Calculated properties

HSE06 gives SrAu2MgSn (I-4m2) a lowest optical-branch frequency at the BZ center (negative for an imaginary mode) of 52.79 cm-1.
PBEsol gives Ba3As2P4N8O6 (P-1) (+1.2% strain applied along the [001] axis) a lowest optical-branch frequency at the BZ center (negative for an imaginary mode) of 52.07 cm-1, a mean high-frequency relative permittivity of 4.035 and a n_avg (long-wavelength limit, mean over directions) of 2.009.
r2SCAN gives InGa2AlP4 (Cm) a lowest optical-branch frequency at the BZ center (negative for an imaginary mode) of 70.49 cm-1, a mean high-frequency relative permittivity of 8.899 and a n_avg (long-wavelength limit, mean over directions) of 2.983.
PET-OMat-S (machine-learned potential) gives Al3BN2P2 (Pm) a lowest optical-branch frequency at the BZ center (negative for an imaginary mode) of 130.3 cm-1.